B3 BeSe was studied in r2SCAN meta-GGA, where its crystallographic density Dx equals 4.23 g/cm^3, its energy relative to competing phases equals -939 meV per atom and its cohesive energy equals 4.11 eV atom⁻¹. In experiments on it, the density is 4.315 g/cm³ (sphalerite) and the cohesive energy is 725 kJ/mol (heats of formation).
Within r2SCAN+U, monoclinic MnTi2O10P2 (P2_1/c, No. 14) is found to have a crystallographic density Dx of 3.49 g/cm^3 and an energy relative to competing phases of 0 meV per atom.
Within r2SCAN meta-GGA, tetragonal InY2Ge2 (P4/mbm, No. 127) is found to have a crystallographic density Dx of 6.38 g/cm^3, an energy relative to competing phases of -1 meV per atom, a cohesive energy of 4.49 eV atom⁻¹ and a density of states at the Fermi energy of 0.45 per eV per atom.
Within r2SCAN meta-GGA, monoclinic Mo2MgLa4O12 (C2/m, No. 12) is found to have a crystallographic density Dx of 5.76 g/cm^3, an energy relative to competing phases of 96 meV per atom and a cohesive energy of 6.38 eV atom⁻¹.
zircon-type CrHoO4 was studied in r2SCAN+U, where its crystallographic density Dx equals 6.00 g/cm^3 and its energy relative to competing phases equals -6 meV per atom.
cubic VCu3Se4 (P-43m, No. 215) was studied in r2SCAN meta-GGA, where its crystallographic density Dx equals 5.32 g/cm^3, its energy relative to competing phases equals -124 meV per atom and its cohesive energy equals 3.88 eV atom⁻¹.
orthorhombic ZrSc2N2 (Immm, No. 71) was studied in r2SCAN meta-GGA, where its crystallographic density Dx equals 4.90 g/cm^3, its energy relative to competing phases equals 68 meV per atom, its cohesive energy equals 6.35 eV atom⁻¹ and its density of states at the Fermi energy equals 0.51 per eV per atom.
monoclinic CuIrLa2 (P2_1/m, No. 11) was studied in r2SCAN meta-GGA, where its crystallographic density Dx equals 9.06 g/cm^3, its energy relative to competing phases equals 1 meV per atom, its cohesive energy equals 5.26 eV atom⁻¹ and its density of states at the Fermi energy equals 0.74 per eV per atom.